Q: What does optB88-vdW give for a V_Hf (q = 0) center (site 4 of 4) in ordered HfSe1.75Te0.25 (P3m1) (vs. pure elements, 36 atoms/cell) (remark: doubtful: it includes the strain energy of another functional's geometry)?
A: The formation energy is 7.04 eV.

Q: What does LDA give for a V_Se (q = 0) center (site 2 of 2) in ZrSSe (Pmn21) (vs. pure elements, 24 atoms/cell) (remark: doubtful: it includes the strain energy of another functional's geometry)?
A: The formation energy is 3.57 eV.

Task: estimate the optB88-vdW result for a neutral Cd vacancy (site 2 of 2) in Mg3Cd2HgS6 (Cm) (36-atom cell, from the pure elements) (remark: doubtful: it includes the strain energy of another functional's geometry).
Answer: formation energy 4.13 eV

Q: What does r2SCAN give for a V_Cd (q = 0) center (next to 1 Se and 3 Te) in Cd4Zn3Se2Te5 (R3m) (vs. pure elements, 42 atoms/cell)?
A: The formation energy is 2.56 eV.

Q: What does WC give for a V_As (q = 0) center in Ba4As (I4/m) (25-atom host supercell, Ba-rich regime) (remark: doubtful: it includes the strain energy of another functional's geometry)?
A: The formation energy is 1.50 eV.

Q: What does r2SCAN+SOC give for a neutral Ru-on-Y antisite (14-fold site) in Y4RuPt3 (P4/mmm) (32-atom cell, from the pure elements) (remark: doubtful: it includes the strain energy of another functional's geometry)?
A: The formation energy is 3.72 eV.

Task: estimate the r2SCAN+rVV10 result for a neutral Zn vacancy in BaCa2ZnSe4 (Cmcm) (32-atom cell, from the pure elements).
Answer: formation energy 3.50 eV

Task: estimate the r2SCAN result for a Mg_Zn (q = 0) center in ordered Mg0.25Cd0.5Zn0.25Se (P-42m) (vs. pure elements, 32 atoms/cell).
Answer: formation energy -1.31 eV

Q: What does r2SCAN give for a V_B (q = 0) center (next to 2 B) in W3RhB3 (Cmcm) (vs. pure elements, 42 atoms/cell)?
A: The formation energy is 1.51 eV.

Task: estimate the r2SCAN+SOC result for a Ge_Ga (q = 0) center (site 3 of 3) in Sr2ZnGa4Ge3 (P-4m2) (vs. pure elements, 30 atoms/cell) (remark: doubtful: it includes the strain energy of another functional's geometry).
Answer: formation energy 0.37 eV

Q: What does PBEsol give for a V_Ga (q = 0) center (next to 8 Ga and 4 Hf) in ordered Hf0.5Zr0.5Ga3 (P4/mmm) (vs. pure elements, 32 atoms/cell)?
A: The formation energy is 0.37 eV.

Task: estimate the r2SCAN result for a neutral Au vacancy (site 2 of 3) in Sr2Au4ZnGe3 (P-4m2) (30-atom cell, from the pure elements).
Answer: formation energy 0.81 eV

Q: What does HSE06 give for a V_Fe (q = 0) center in RuFeP4 (P2/m) (vs. pure elements, 24 atoms/cell) (remark: doubtful: it includes the strain energy of another functional's geometry)?
A: The formation energy is 3.90 eV.

Task: estimate the HSE06 result for an Al_Ga (q = 0) center in Li3AlGa2O6 (C2/m) (vs. pure elements, 36 atoms/cell) (remark: doubtful: it includes the strain energy of another functional's geometry).
Answer: formation energy -3.10 eV

Q: What does PBEsol give for a H_i (q = 0) center in ordered In0.125Ga0.625Al0.25N (C222) (vs. pure elements, 32 atoms/cell)?
A: The formation energy is 2.49 eV.

Q: What does PBEsol give for a Zr_Bi (q = 0) center in HfZrBi (I4mm) (vs. pure elements, 27 atoms/cell)?
A: The formation energy is 1.41 eV.